Computed values

Formula & Space group & System & Method & Remark & Result \\
\hline
Ba2BiTaO6 & C2/m & hole transport & r2SCAN+SOC & - & Seebeck coefficient at 300 K (doping 1e+18 per cm³) 487 μV/K; Seebeck coefficient at 300 K (doping 1e+19 per cm³) 293 μV/K; Seebeck coefficient at 300 K (doping 1e+20 per cm³) 129 μV/K; Seebeck coefficient at 300 K (doping 1e+21 per cm³) 42 μV/K \\
3R-AgRhO2 & - & hole transport & HSE06+SOC & - & Seebeck coefficient at 300 K (doping 1e+18 per cm³) 730 μV/K; Seebeck coefficient at 300 K (doping 1e+19 per cm³) 532 μV/K; Seebeck coefficient at 300 K (doping 1e+20 per cm³) 334 μV/K; Seebeck coefficient at 300 K (doping 1e+21 per cm³) 144 μV/K \\
HgO & P3221 & electrons & HSE06+SOC & - & Seebeck coefficient at 300 K (doping 1e+18 per cm³) -554 μV/K; Seebeck coefficient at 300 K (doping 1e+19 per cm³) -355 μV/K; Seebeck coefficient at 300 K (doping 1e+20 per cm³) -160 μV/K; Seebeck coefficient at 300 K (doping 1e+21 per cm³) -28 μV/K \\
SrTiO3 & Imma & electrons & HSE06+SOC & - & Seebeck coefficient at 300 K (doping 1e+18 per cm³) -597 μV/K; Seebeck coefficient at 300 K (doping 1e+19 per cm³) -400 μV/K; Seebeck coefficient at 300 K (doping 1e+20 per cm³) -213 μV/K; Seebeck coefficient at 300 K (doping 1e+21 per cm³) -77 μV/K \\
LaWBO6 & P21 & conduction electrons & r2SCAN+SOC & - & Seebeck coefficient at 300 K (doping 1e+18 per cm³) -703 μV/K; Seebeck coefficient at 300 K (doping 1e+19 per cm³) -505 μV/K; Seebeck coefficient at 300 K (doping 1e+20 per cm³) -307 μV/K; Seebeck coefficient at 300 K (doping 1e+21 per cm³) -109 μV/K \\
SrZr4(PO4)6 & R-3 & conduction electrons & HSE06+SOC & The electrons are so heavy that they may hop rather than move in bands, which the calculation assumes & Seebeck coefficient at 300 K (doping 1e+18 per cm³) -719 μV/K; Seebeck coefficient at 300 K (doping 1e+19 per cm³) -520 μV/K; Seebeck coefficient at 300 K (doping 1e+20 per cm³) -321 μV/K; Seebeck coefficient at 300 K (doping 1e+21 per cm³) -112 μV/K \\
K2Se2O7 & C2/c & conduction electrons & HSE06+SOC & - & Seebeck coefficient at 300 K (doping 1e+18 per cm³) -447 μV/K; Seebeck coefficient at 300 K (doping 1e+19 per cm³) -253 μV/K; Seebeck coefficient at 300 K (doping 1e+20 per cm³) -93 μV/K; Seebeck coefficient at 300 K (doping 1e+21 per cm³) -21 μV/K \\
langasite-type La3Zn3Ge2SbO14 & - & conduction electrons & r2SCAN+SOC & - & Seebeck coefficient at 300 K (doping 1e+18 per cm³) -395 μV/K; Seebeck coefficient at 300 K (doping 1e+19 per cm³) -205 μV/K; Seebeck coefficient at 300 K (doping 1e+20 per cm³) -65 μV/K \\
CdCN3H6I3 & Cc & hole transport & r2SCAN+SOC & - & Seebeck coefficient at 300 K (doping 1e+18 per cm³) 597 μV/K; Seebeck coefficient at 300 K (doping 1e+19 per cm³) 401 μV/K; Seebeck coefficient at 300 K (doping 1e+20 per cm³) 222 μV/K; Seebeck coefficient at 300 K (doping 1e+21 per cm³) 76 μV/K \\
GaGeF5 & Immm & conduction electrons & HSE06+SOC & - & Seebeck coefficient at 300 K (doping 1e+18 per cm³) -532 μV/K; Seebeck coefficient at 300 K (doping 1e+19 per cm³) -336 μV/K; Seebeck coefficient at 300 K (doping 1e+20 per cm³) -156 μV/K; Seebeck coefficient at 300 K (doping 1e+21 per cm³) -44 μV/K \\
Ag2HgGeS4 & Pc & hole transport & HSE06+SOC & - & Seebeck coefficient at 300 K (doping 1e+18 per cm³) 527 μV/K; Seebeck coefficient at 300 K (doping 1e+19 per cm³) 335 μV/K; Seebeck coefficient at 300 K (doping 1e+20 per cm³) 176 μV/K; Seebeck coefficient at 300 K (doping 1e+21 per cm³) 66 μV/K \\
Ba2Sr2As2O & I4/mmm & hole transport & r2SCAN+SOC & The undoped crystal's own electrons and holes change the coefficient by 10 μV/K or more up to 10¹⁸ per cm³ at 900 K, and the second set's often at heavier doping and lower temperature too. Those values hang on the gap, and on giving electrons and holes the same relaxation time. r2SCAN usually makes a gap too narrow. HSE06 gives these bands a gap of 1.07 eV & Seebeck coefficient at 300 K (doping 1e+18 per cm³) 386 μV/K; Seebeck coefficient at 300 K (doping 1e+19 per cm³) 199 μV/K; Seebeck coefficient at 300 K (doping 1e+20 per cm³) 70 μV/K; Seebeck coefficient at 300 K (doping 1e+21 per cm³) 39 μV/K \\
reidite (ZrSiO4) & I41/a & electrons & HSE06+SOC & The electrons are so heavy that they may hop rather than move in bands, which the calculation assumes & Seebeck coefficient at 300 K (doping 1e+18 per cm³) -801 μV/K; Seebeck coefficient at 300 K (doping 1e+19 per cm³) -603 μV/K; Seebeck coefficient at 300 K (doping 1e+20 per cm³) -404 μV/K; Seebeck coefficient at 300 K (doping 1e+21 per cm³) -204 μV/K \\
C4H10CuIN2 & C2/m & electrons & r2SCAN+SOC & - & Seebeck coefficient at 300 K (doping 1e+18 per cm³) -450 μV/K; Seebeck coefficient at 300 K (doping 1e+19 per cm³) -256 μV/K; Seebeck coefficient at 300 K (doping 1e+20 per cm³) -95 μV/K; Seebeck coefficient at 300 K (doping 1e+21 per cm³) -29 μV/K \\
Ni2In-type strontium hydride & - & conduction electrons & r2SCAN+SOC & - & Seebeck coefficient at 300 K (doping 1e+18 per cm³) -508 μV/K; Seebeck coefficient at 300 K (doping 1e+19 per cm³) -312 μV/K; Seebeck coefficient at 300 K (doping 1e+20 per cm³) -135 μV/K; Seebeck coefficient at 300 K (doping 1e+21 per cm³) -35 μV/K \\
Ge2SiO6 & C2/c & hole transport & HSE06+SOC & The holes are so heavy that they may hop rather than move in bands, which the calculation assumes & Seebeck coefficient at 300 K (doping 1e+18 per cm³) 766 μV/K; Seebeck coefficient at 300 K (doping 1e+19 per cm³) 568 μV/K; Seebeck coefficient at 300 K (doping 1e+20 per cm³) 371 μV/K; Seebeck coefficient at 300 K (doping 1e+21 per cm³) 178 μV/K \\
BaCdS2 & Pnma & hole transport & r2SCAN+SOC & - & Seebeck coefficient at 300 K (doping 1e+18 per cm³) 603 μV/K; Seebeck coefficient at 300 K (doping 1e+19 per cm³) 406 μV/K; Seebeck coefficient at 300 K (doping 1e+20 per cm³) 219 μV/K; Seebeck coefficient at 300 K (doping 1e+21 per cm³) 67 μV/K \\
SrZrV2O8 & C2/m & electrons & HSE06+SOC & - & Seebeck coefficient at 300 K (doping 1e+18 per cm³) -535 μV/K; Seebeck coefficient at 300 K (doping 1e+19 per cm³) -339 μV/K; Seebeck coefficient at 300 K (doping 1e+20 per cm³) -159 μV/K; Seebeck coefficient at 300 K (doping 1e+21 per cm³) -34 μV/K \\
CaTe2F10 & C2/c & holes & r2SCAN+SOC & The holes are so heavy that they may hop rather than move in bands, which the calculation assumes & Seebeck coefficient at 300 K (doping 1e+18 per cm³) 700 μV/K; Seebeck coefficient at 300 K (doping 1e+19 per cm³) 502 μV/K; Seebeck coefficient at 300 K (doping 1e+20 per cm³) 306 μV/K; Seebeck coefficient at 300 K (doping 1e+21 per cm³) 133 μV/K \\
modified spinel magnesium orthosilicate & - & conduction electrons & HSE06+SOC & - & Seebeck coefficient at 300 K (doping 1e+18 per cm³) -375 μV/K; Seebeck coefficient at 300 K (doping 1e+19 per cm³) -187 μV/K; Seebeck coefficient at 300 K (doping 1e+20 per cm³) -56 μV/K \\
Rb2Al2Sb2O7 & P-3m1 & conduction electrons & HSE06+SOC & - & Seebeck coefficient at 300 K (doping 1e+18 per cm³) -516 μV/K; Seebeck coefficient at 300 K (doping 1e+19 per cm³) -319 μV/K; Seebeck coefficient at 300 K (doping 1e+20 per cm³) -141 μV/K; Seebeck coefficient at 300 K (doping 1e+21 per cm³) -42 μV/K \\
Ba6Sc2W3O18 & R-3m & hole transport & r2SCAN+SOC & - & Seebeck coefficient at 300 K (doping 1e+18 per cm³) 774 μV/K; Seebeck coefficient at 300 K (doping 1e+19 per cm³) 575 μV/K; Seebeck coefficient at 300 K (doping 1e+20 per cm³) 378 μV/K; Seebeck coefficient at 300 K (doping 1e+21 per cm³) 188 μV/K \\
K3NaCr2O8 & P-3m1 & electrons & r2SCAN+SOC & The electrons are so heavy that they may hop rather than move in bands, which the calculation assumes & Seebeck coefficient at 300 K (doping 1e+18 per cm³) -768 μV/K; Seebeck coefficient at 300 K (doping 1e+19 per cm³) -569 μV/K; Seebeck coefficient at 300 K (doping 1e+20 per cm³) -371 μV/K; Seebeck coefficient at 300 K (doping 1e+21 per cm³) -173 μV/K \\
cubic thallium(I) iodide & - & hole transport & HSE06+SOC & - & Seebeck coefficient at 300 K (doping 1e+18 per cm³) 510 μV/K; Seebeck coefficient at 300 K (doping 1e+19 per cm³) 323 μV/K; Seebeck coefficient at 300 K (doping 1e+20 per cm³) 206 μV/K; Seebeck coefficient at 300 K (doping 1e+21 per cm³) 135 μV/K \\
2H-Ge0.5Si0.5 & - & hole transport & r2SCAN+SOC & The undoped crystal's own electrons and holes change the coefficient by 10 μV/K or more up to 10¹⁸ per cm³ at 600 K and up to 10¹⁹ at 900 K, and the second set's often at heavier doping and lower temperature too. Those values, of which some even have their sign reversed, hang on the gap, and on giving electrons and holes the same relaxation time. r2SCAN usually makes a gap too narrow. HSE06 gives these bands a gap of 0.91 eV & Seebeck coefficient at 300 K (doping 1e+18 per cm³) 343 μV/K; Seebeck coefficient at 300 K (doping 1e+19 per cm³) 178 μV/K; Seebeck coefficient at 300 K (doping 1e+20 per cm³) 78 μV/K \\
Ag2InAlSe4 & I-4 & hole transport & r2SCAN+SOC & The undoped crystal's own electrons and holes change the coefficient by 10 μV/K or more up to 10¹⁸ per cm³ at 900 K, and the second set's often at heavier doping and lower temperature too. Those values hang on the gap, and on giving electrons and holes the same relaxation time. r2SCAN usually makes a gap too narrow. HSE06 gives these bands a gap of 1.57 eV & Seebeck coefficient at 300 K (doping 1e+18 per cm³) 540 μV/K; Seebeck coefficient at 300 K (doping 1e+19 per cm³) 347 μV/K; Seebeck coefficient at 300 K (doping 1e+20 per cm³) 187 μV/K; Seebeck coefficient at 300 K (doping 1e+21 per cm³) 87 μV/K \\
Cu2BeSnS4 & I-42m & electrons & r2SCAN+SOC & The undoped crystal's own electrons and holes change the coefficient by 10 μV/K or more up to 10¹⁸ per cm³ at 600 K and up to 10¹⁹ at 900 K, and the second set's often at heavier doping and lower temperature too. Those values hang on the gap, and on giving electrons and holes the same relaxation time. r2SCAN usually makes a gap too narrow. HSE06 gives these bands a gap of 1.16 eV & Seebeck coefficient at 300 K (doping 1e+18 per cm³) -293 μV/K; Seebeck coefficient at 300 K (doping 1e+19 per cm³) -138 μV/K; Seebeck coefficient at 300 K (doping 1e+20 per cm³) -97 μV/K; Seebeck coefficient at 300 K (doping 1e+21 per cm³) -29 μV/K \\
C4H7InO5 & Cmcm & electrons & r2SCAN+SOC & - & Seebeck coefficient at 300 K (doping 1e+18 per cm³) -466 μV/K; Seebeck coefficient at 300 K (doping 1e+19 per cm³) -271 μV/K; Seebeck coefficient at 300 K (doping 1e+20 per cm³) -105 μV/K; Seebeck coefficient at 300 K (doping 1e+21 per cm³) -19 μV/K \\
C6H16N2O10Te2V2 & P-1 & conduction electrons & r2SCAN+SOC & - & Seebeck coefficient at 300 K (doping 1e+18 per cm³) -687 μV/K; Seebeck coefficient at 300 K (doping 1e+19 per cm³) -488 μV/K; Seebeck coefficient at 300 K (doping 1e+20 per cm³) -289 μV/K; Seebeck coefficient at 300 K (doping 1e+21 per cm³) -88 μV/K \\
silver orthovanadate & C2/c & hole transport & HSE06+SOC & - & Seebeck coefficient at 300 K (doping 1e+18 per cm³) 604 μV/K; Seebeck coefficient at 300 K (doping 1e+19 per cm³) 407 μV/K; Seebeck coefficient at 300 K (doping 1e+20 per cm³) 218 μV/K; Seebeck coefficient at 300 K (doping 1e+21 per cm³) 76 μV/K \\
GeOF2 & Pnna & holes & HSE06+SOC & The holes are so heavy that they may hop rather than move in bands, which the calculation assumes & Seebeck coefficient at 300 K (doping 1e+18 per cm³) 834 μV/K; Seebeck coefficient at 300 K (doping 1e+19 per cm³) 636 μV/K; Seebeck coefficient at 300 K (doping 1e+20 per cm³) 437 μV/K; Seebeck coefficient at 300 K (doping 1e+21 per cm³) 240 μV/K \\
cubic strontium hafnate & - & hole transport & HSE06+SOC & - & Seebeck coefficient at 300 K (doping 1e+18 per cm³) 727 μV/K; Seebeck coefficient at 300 K (doping 1e+19 per cm³) 529 μV/K; Seebeck coefficient at 300 K (doping 1e+20 per cm³) 333 μV/K; Seebeck coefficient at 300 K (doping 1e+21 per cm³) 151 μV/K \\